Calculated properties

Task: estimate the transition-state theory on optB88-vdW//r2SCAN+rVV10 result for the reaction O-H* + WCl5 → O-WCl4* + HCl at a full inhibitor layer of bis(dimethylamino)dimethylsilane (bound by SiMe2(NMe2)2 + H* → SiC4H12N* + C2H7N; 2.1 per nm²) on amorphous SiO2 with 4.1 OH per nm² (1.45 nm² cell, gas at 10 Pa) (remark: not checked against measurements; an unconfirmed saddle; one patch of a glass that a learned potential made; the slab has a lower form; with estimated vibrations).
Answer: Arrhenius activation energy of the reaction from the adsorbed state (400 °C) 1.05 eV, log10 of the rate constant of the reaction from the adsorbed state in s⁻¹ (400 °C) 5.4, log10 of the reverse rate constant in s⁻¹ (400 °C) 11.7 and log10 of the reaction probability per collision (400 °C) -4.2

Task: estimate the RPBE//rev-vdW-DF2 result for the reaction Ti(CH3NCH2)(N(CH3)2)Cl2* → Ti(N(CH3)2)Cl2* + CH3NCH2* on N/Ti-terminated TiN(100).
Answer: activation barrier from the adsorbed reactant 1.15 eV